First-principles data

| formula | system | method | remark | mean energy of the second-lowest minority-spin Nb d level in the conduction band (above the valence band edge) [eV] | bottom of the second-lowest minority-spin Nb d level in the conduction band (above the valence band edge) [eV] | top of the second-lowest minority-spin Nb d level in the conduction band (above the valence band edge) [eV] | filling of the second-lowest minority-spin Nb d level in the conduction band [%] | share on Nb of the second-lowest minority-spin Nb d level in the conduction band [%] |
|---|---|---|---|---|---|---|---|---|
| InGaZnO$_{4}$ in the R3m structure with 11.1% Nb occupancy of the In positions (dopant density 1.4×10²¹ cm⁻³) | gallium and zinc occupying different crystal layers, neutral dopant superlattice, r2SCAN cell parameters of the undoped host, site symmetry m (C$_{s}$), SOC excluded | LAK on r2SCAN geometries | not checked against measurements; another form is close in energy, and other methods may prefer it | 4.66 | 4.42 | 4.87 | 0.0 | 58 |